Computed values

When AuSe2O5 (C2/c) is calculated with r2SCAN+rVV10, the dE_g/dP is -16.0 meV/GPa, the calculated hydrostatic deformation potential of the gap (dE_g/dlnV) is 0.45 eV, the calculated volume deformation potential of the minimum direct band gap is 0.45 eV, the volume scaling exponent of the magnetic moment is -0.15 and the bulk modulus is 27.9 GPa.

When ZnMnCr2O6 (R3) is calculated with r2SCAN+U, the dE_g/dP is 8.5 meV/GPa, the calculated hydrostatic deformation potential of the gap (dE_g/dlnV) is -1.86 eV, the calculated volume deformation potential of the minimum direct band gap is -1.98 eV, the volume scaling exponent of the magnetic moment is 0.31 and the bulk modulus is 219 GPa.

When C5H4NBr3 (C2/m) is calculated with r2SCAN+rVV10, the dE_g/dP is -96.0 meV/GPa, the calculated hydrostatic deformation potential of the gap (dE_g/dlnV) is 1.17 eV, the calculated volume deformation potential of the minimum direct band gap is 0.62 eV and the bulk modulus is 12.2 GPa.

We ran r2SCAN+rVV10 on C6H16N2O6P2Pb (C2/c) and found that its dE_g/dP is 23.1 meV/GPa, its calculated hydrostatic deformation potential of the gap (dE_g/dlnV) is -0.52 eV, its calculated volume deformation potential of the minimum direct band gap is -0.48 eV and its bulk modulus is 22.5 GPa.

When NaGaOSe (Pmc21) is calculated with r2SCAN, the dE_g/dP is 58.1 meV/GPa, the calculated hydrostatic deformation potential of the gap (dE_g/dlnV) is -2.15 eV, the calculated volume deformation potential of the minimum direct band gap is -2.69 eV and the bulk modulus is 37.0 GPa.

We ran r2SCAN on CaMgSn (P21/m) and found that its dE_g/dP is -19.1 meV/GPa, its calculated hydrostatic deformation potential of the gap (dE_g/dlnV) is 0.84 eV, its calculated volume deformation potential of the minimum direct band gap is 0.84 eV and its bulk modulus is 44.2 GPa.

We ran r2SCAN on SnIrSe (P21/c) and found that its dE_g/dP is 4.8 meV/GPa, its calculated hydrostatic deformation potential of the gap (dE_g/dlnV) is -0.63 eV and its bulk modulus is 131 GPa.

When C16H12K2O6 (P21/c) is calculated with r2SCAN+rVV10, the dE_g/dP is -109 meV/GPa, the calculated hydrostatic deformation potential of the gap (dE_g/dlnV) is 1.94 eV, the calculated volume deformation potential of the minimum direct band gap is 2.00 eV and the bulk modulus is 17.8 GPa.